First-principles data

We ran r2SCAN on interstitial C in Ni3Si [#221] (energetically preferred site, C with 6 neighboring Ni) and found that its d_min(C-Ni) is 1.80 Å and its shortest distance from C to any Ni site of the undistorted host lattice is 1.73 Å.
We ran r2SCAN on C trapped at a vacancy of Si in Ni2Si [Pnma] (C next to 6 Ni) and found that its d_min(C-Ni) is 1.93 Å and its C–vacancy distance (vacancy on the nearest ideal Si site) is 0.34 Å.